First-principles data

Within transition-state theory on HSE06-D3(BJ)//r2SCAN+rVV10, tetrakis(ethylmethylamido)hafnium adsorbed on a full inhibitor layer of butylphosphonic acid (bound by BuPO3H2 + OH* → PC4H10O3* + H2O; 3.4 per nm²) on a-SiO₂ slab with 4.1 surface OH per nm² (1.45 nm² cell, gas at 10 Pa) (remark: not checked against measurements; one patch of a glass that a learned potential made; the slab has a lower form; with estimated vibrations) is found to have a log10 of the equilibrium fractional coverage by the intact molecule, ignoring reactions (250 °C) of -7.8.